When GdMn3V4O12 (Im-3) is calculated with r²SCAN, the density is 5.84 g/cm³, the energy above competing phases is 23 meV/atom, the cohesive energy is 5.94 eV/atom and the states at Fermi level is 0.41 per eV per atom.